Simulation summary

Task: estimate the PET-OMat-S (machine-learned potential) result for Ti2CoNiGe2 (Pmn21) (+2.4% biaxial strain in the (001) plane, other dimensions held).
Answer: energy relative to the unstrained structure 15.26 meV/atom and mean in-plane stress σ∥ (positive = tensile) 6.944 GPa

Q: What does PET-OMAD-S (machine-learned potential) give for α-sodium carbonate (+3% (0001) biaxial strain)?
A: The energy relative to the unstrained structure is 7.954 meV/atom and the mean in-plane stress σ∥ (positive = tensile) is 3.325 GPa.